Simulation summary

DFT (PBEsol) gives a neutral Ge-on-Sn antisite (next to 2 C) in Sn2Si6C5Ge3 (space group Pm) (32-atom cell, from the pure elements) a formation energy of -1.0 eV.
OFR2 gives a neutral W vacancy in tetragonal TaWMo2 (space group No. 123) (32-atom supercell, referenced to the pure elements) (remark: doubtful: it includes the strain energy of another functional's geometry) a formation energy of 4.5 eV.
DFT (r2SCAN) predicts that a neutral interstitial C atom in monoclinic Ni3Fe (space group No. 8) (nickel-rich, 32 atoms/cell) has a formation energy of 1.2 eV.
MACE-MPA-0 (machine-learned potential) gives a neutral interstitial H atom in rhombohedral RbTlS (space group No. 160) (36-atom supercell, referenced to the pure elements) a formation energy of 0.3 eV.
SevenNet-l3i5 (machine-learned potential) predicts that a neutral Rb-on-K antisite in tetragonal RbK2H2F (space group No. 139) (30-atom supercell, referenced to the pure elements) has a formation energy of 0.1 eV.
DFT (LDA) gives a neutral Cr-on-P antisite (6-fold site) in hexagonal MgCr6P4 (space group No. 187) (33-atom supercell, referenced to the pure elements) (remark: doubtful: it includes the strain energy of another functional's geometry) a formation energy of 3.4 eV.
DFT (PBEsol) gives a neutral Sn vacancy (4-fold site) in tetragonal Sr2Rh4AgSn3 (space group No. 115) (30-atom supercell, referenced to the pure elements) a formation energy of 3.1 eV.
hybrid DFT (HSE06) gives a neutral Ru vacancy in cubic Ti2RuRh (space group No. 225) (32-atom supercell, referenced to the pure elements) (remark: doubtful: it includes the strain energy of another functional's geometry) a formation energy of 2.1 eV.
hybrid DFT (HSE06) predicts that a neutral Ge vacancy in tetragonal La2AuGe (space group No. 123) (32-atom supercell, referenced to the pure elements) (remark: doubtful: it includes the strain energy of another functional's geometry) has a formation energy of 1.0 eV.
PET-OMAD-S (machine-learned potential) predicts that a neutral Cd vacancy (site 3 of 3) in orthorhombic Cd3Zn2S4Te (space group No. 44) (30-atom supercell, referenced to the pure elements) has a formation energy of 3.5 eV.
r2SCAN+SOC gives a neutral P-on-Ga antisite (site 5 of 5) in monoclinic Ga5AlN2P4 (space group No. 8) (36-atom supercell, referenced to the pure elements) (remark: doubtful: it includes the strain energy of another functional's geometry) a formation energy of 2.4 eV.
DFT (PBEsol) predicts that a neutral In vacancy (site 3 of 4) in In4GaAl2As7 (space group R3m) (42-atom cell, from the pure elements) has a formation energy of 2.7 eV.